CaFe₄Sb₁₂ [Im3̄, No. 204], ferromagnetic
functional: WC
remark: doubtful: it includes the strain energy of another functional's geometry
formation energy: -0.22 eV per atom

BaSr₃Pt₄Te₄ [C2/m, No. 12], +1% axial strain in the [010] direction
functional: HSE06 hybrid DFT
computed band gap Eg: 0.00 eV

Ta8Pb [I4/mmm]
functional: HSE06 hybrid DFT
computed band gap Eg: 0.00 eV

Co₆PtGe₄ [P3m1, No. 156], -1.5% biaxial strain parallel to (0001)
functional: DFT-LDA
magnetization M: 0.20 μB per atom

ordered GaAs₀.₇₅Sb₀.₂₅ [P4̄m2, No. 115]
functional: GFN1-xTB (tight binding)
incompressibility: 57 GPa

In₃BN₂As₂ [Pmm2, No. 25]
functional: PET-MAD-S 1.6 (machine-learned potential)
formation energy: 0.20 eV per atom

Sc₅In₃ [Cmmm, No. 65]
functional: r2SCAN meta-GGA
remark: doubtful: it relaxed to a cell whose proportions differ from the given one's by over 8%
formation energy: -0.44 eV per atom

ScCo₂C [P6₂22, No. 180], 7.5 GPa
functional: r2SCAN meta-GGA
lattice parameter a: 4.657 angstrom
c-axis length: 6.957 angstrom
D_calc: 6.665 g/cm³
average nearest-neighbor distance: 2.031 angstrom
d_min(C–first shell): 1.841 angstrom
largest C–ligand distance in the first coordination shell: 1.841 angstrom

ZrTi₂VC₄ [C2/m, No. 12], -2.4% biaxial strain parallel to (001)
functional: DFT-LDA
remark: doubtful: the average over energy may be far from the value at the Fermi level itself, and can even change the other way
density of states within about 0.2 eV of the Fermi energy: 0.278 states/eV per atom

ordered Hf₂.₅Zr₀.₅Se₄ [P1, No. 1]
functional: WC
density of states within about 0.4 eV of the Fermi energy: 0.501 states/eV per atom

NbCo₂Al₃ [P4/mmm, No. 123]
functional: mBEEF
volume: 12.8 Å3/atom

In₃VO₇ [R3m, No. 160], +2% biaxial strain parallel to (0001)
functional: r2SCAN meta-GGA
total energy per atom referenced to zero strain: 2.597 meV/atom
half-trace of the in-plane stress tensor (compression negative): 1.622 GPa

Ga₇N₂P₅ [I4̄m2, No. 119], +2.25% axial strain in the [001] direction
functional: GFN1-xTB (tight binding)
volume: 19.8 Å3/atom

LiZrRhSi [F4̄3m, No. 216]
functional: MACE-MPA-0+D3(BJ) (machine-learned potential)
polycrystalline P-wave velocity: 7.026 km s⁻¹
polycrystalline shear wave velocity: 3.566 km s⁻¹
θD^el: 491.4 K

ZrMo₃ [Fm3̄m, No. 225]
functional: PET-OMat-S (machine-learned potential)
G_Hill: 58.21 GPa
isotropic Young's modulus in the Voigt–Reuss–Hill (VRH) scheme: 158.8 GPa
second-order elastic constant C11: 311.9 GPa
second-order elastic constant C12: 135.9 GPa
second-order elastic constant C44: 43.88 GPa
isotropic Poisson ratio (VRH): 0.364

Sn₂PbCdSe₄ [Cmmm, No. 65]
functional: PET-OMat-S (machine-learned potential)
lowest Γ-point phonon frequency excluding acoustic modes (imaginary reported as negative): -31.39 1/cm

CS₂ [P4₂/mnm, No. 136], 2 GPa
functional: r²SCAN+rVV10
lattice parameter a: 4.872 angstrom
c-axis length: 5.567 angstrom
D_calc: 1.913 g/cm³
average nearest-neighbor distance: 1.549 angstrom
measured: CS2 (Cmce) at ambient pressure: density = 1.554 g/cm³

Ga₄Al₃As₇ [C2, No. 5], ordering with C2 symmetry, 62% of pairs unlike
functional: rev-vdW-DF2
computed band gap Eg: 0.92 eV

Li₃SbSSe₃ [R3m, No. 160]
functional: r2SCAN meta-GGA
formation energy: -0.86 eV per atom

LiNaAl₂Se₄ [I4̄2m, No. 121]
functional: DFT-LDA
computed minimum vertical band gap: 1.788 eV

Hg₄SSe₂Te [R3m, No. 160], -0.75% biaxial strain parallel to (101̄0)
functional: N12
volume: 29.8 Å3/atom

MgGeF₆ [P3̄1c, No. 163], lattice parameters set to MgTiF₆ values
functional: HSE06 hybrid DFT
computed band gap Eg: 8.26 eV

Ta₂O₅ [C2/m, No. 12]
functional: rVV10
Ta-site bond distance averaged over the first neighbor shell: 1.964 angstrom

CsHgInF6 [P312]
functional: DFT (PBEsol)
volume: 21.2 Å3/atom